Compound, Case, Functional, Remark, Result
gaseous HfCl3(NiPr2), name: trichloro(diisopropylamido)hafnium, G0W0@ωB97X-D3(BJ)//ωB97X-D3(BJ), not checked against measurements, "binding energy of occupied level 7 counted down from the HOMO, degenerate levels counted once 12.3 eV; binding energy of occupied level 8 counted down from the HOMO, degenerate levels counted once 12.6 eV; binding energy of occupied level 9 counted down from the HOMO, degenerate levels counted once 12.7 eV; binding energy of occupied level 10 counted down from the HOMO, degenerate levels counted once 13.1 eV; binding energy of occupied level 11 counted down from the HOMO, degenerate levels counted once 13.3 eV; binding energy of occupied level 12 counted down from the HOMO, degenerate levels counted once 14.0 eV"
gaseous Rh(allyl)(CO)3, name: (allyl)tricarbonylrhodium, G0W0@ωB97X-D3(BJ)//ωB97X-D3(BJ), not checked against measurements, "binding energy of occupied level 7 counted down from the HOMO, degenerate levels counted once 13.4 eV; binding energy of occupied level 8 counted down from the HOMO, degenerate levels counted once 13.9 eV; binding energy of occupied level 9 counted down from the HOMO, degenerate levels counted once 14.9 eV; binding energy of occupied level 10 counted down from the HOMO, degenerate levels counted once 15.2 eV; binding energy of occupied level 11 counted down from the HOMO, degenerate levels counted once 15.7 eV; binding energy of occupied level 12 counted down from the HOMO, degenerate levels counted once 15.9 eV"
gaseous Ru(O2CH), name: (formato)ruthenium, G0W0@ωB97X-D3(BJ)//ωB97X-D3(BJ), not checked against measurements, "binding energy of occupied level 7 counted down from the HOMO, degenerate levels counted once 11.1 eV; binding energy of occupied level 8 counted down from the HOMO, degenerate levels counted once 11.6 eV; binding energy of occupied level 9 counted down from the HOMO, degenerate levels counted once 14.6 eV; binding energy of occupied level 10 counted down from the HOMO, degenerate levels counted once 15.4 eV; binding energy of occupied level 11 counted down from the HOMO, degenerate levels counted once 16.2 eV; binding energy of occupied level 12 counted down from the HOMO, degenerate levels counted once 19.4 eV"
gaseous CH2FCl, name: chlorofluoromethane, G0W0@ωB97X-D3(BJ)//ωB97X-D3(BJ), -, "binding energy of occupied level 7 counted down from the HOMO, degenerate levels counted once 18.4 eV"